[PBEsol] ZnCuS2 (P-4m2) (remark: doubtful: the cell and its end members may not have kept one structure): mixing energy relative to ZnS and CuS in the F4̄3m structure = 49.29 meV atom⁻¹